First-principles data

orthorhombic thallous fluoride (Pbcm); rev-vdW-DF2; magnetization M 0.00 μB/atom
CuMg$_{5}$O$_{6}$ (C2); r²SCAN+U; magnetization M 0.00 μB/atom
Na$_{2}$MgTe$_{2}$ (Ibam); r²SCAN+rVV10; magnetization M 0.00 μB/atom
Hf$_{2}$TiPt$_{2}$AuZn$_{3}$ (Cmcm); PBEsol; magnetization M 0.00 μB/atom
Ce2AuP2O (P-1); r2SCAN (remark: the magnetic order is undecided); magnetization M 0.33 μB/atom
zinc-blende aluminium phosphide; r²SCAN+rVV10; magnetization M 0.00 μB/atom
BeWN$_{2}$ (R3m); r2SCAN; magnetization M 0.00 μB/atom
TiMoRe2 (Fm-3m); r2SCAN; magnetization M 0.00 μB/atom
Zn2SnN3 (Cmc21); r²SCAN+rVV10; magnetization M 0.00 μB/atom
Cs2NaNi3RhTe6 (R-3m); r²SCAN+rVV10; magnetization M 0.00 μB/atom
PbRe$_{4}$O$_{12}$ (Im$\bar{3}$m); r2SCAN; magnetization M 0.00 μB/atom
γ-magnesium orthogermanate; r2SCAN; magnetization M 0.00 μB/atom
LiNbN$_{2}$ (I4$_{1}$/amd); r2SCAN; magnetization M 0.00 μB/atom
MgTa3B8 (P6/mmm); r2SCAN; magnetization M 0.00 μB/atom
Bi$_{4}$TaV$_{3}$O$_{16}$ (C2); r²SCAN+U; magnetization M 0.00 μB/atom
LiNbTe2 (P63/mmc); r2SCAN; magnetization M 0.00 μB/atom
Rb2MoO4 (C2/m); r2SCAN; magnetization M 0.00 μB/atom
HfNb$_{2}$Sn (P4$_{2}$/mmc); PBEsol; magnetization M 0.00 μB/atom
InTaO$_{3}$F$_{2}$ (Pmma); HSE06; magnetization M 0.00 μB/atom
Cs$_{2}$Au$_{3}$ (Immm); r2SCAN; magnetization M 0.00 μB/atom
MgBe$_{25}$Te$_{26}$ (P3); r2SCAN; magnetization M 0.00 μB/atom
Co$_{2}$Mn$_{7}$N$_{9}$ (C2/m); r2SCAN; magnetization M 0.00 μB/atom
AgB$_{3}$O$_{5}$ (Pna2$_{1}$); HSE06; magnetization M 0.00 μB/atom
Ba$_{2}$BiO$_{4}$ (I4/mmm); r2SCAN; magnetization M 0.00 μB/atom